DFT results

Formula, Space group, Case, Theory, DOS near EF (about ±0.2 eV) [states/eV per atom], Electron spin polarization in an energy window around EF [%], Maximum local spin moment [μ_B]
orthorhombic CoPt2, Cmcm, "(001) surface plane, 3.8 Å film", DFT (LDA), 1.753, -52.46, 1.998